First-principles data

Task: estimate the DFT-r2SCAN result for PtAg$_{7}$ (Fm$\bar{3}$m).
Answer: shear modulus 39 GPa and Young's modulus 105 GPa

Task: estimate the DFT-PBEsol result for Co$_{3}$Pd$_{8}$ (C2/m).
Answer: mean spin polarisation of a current that phonons alone scatter 88 %, largest spin polarisation along any direction of a current that phonons alone scatter 90 %, size of the mean spin polarisation of a current that phonons alone scatter 88 % and phonon-limited resistivity at 300 K along the best direction 4.98 μΩ cm

Q: What does r2SCAN with the coupling to phonons give for Sc3TiN4 (R-3m) (spin-orbit: if heavy)?
A: The Sommerfeld coefficient γ in r2SCAN, with any correction for spin-orbit coupling is 4.47 mJ/(mol K²).

Q: What does DFT-r2SCAN give for Zr$_{6}$In$_{2}$N (Fm$\bar{3}$m) (remark: the magnetic order is undecided)?
A: The net magnetic moment is 0.11 μB per atom.